BeCd$_{2}$HgSe$_{4}$ in Pmm2 by PBEsol → calculated band-gap energy 0.4 eV
RuCo$_{2}$PdSi$_{8}$ in P2/m by PBEsol → mass density 5.506 g cm⁻³, mean distance to the closest neighbouring atom 2.305 angstrom, a-axis lattice constant 6.565 angstrom, cell length b 3.793 angstrom, unit-cell edge length c 7.008 angstrom, lattice parameter β (conventional cell) 108.1 deg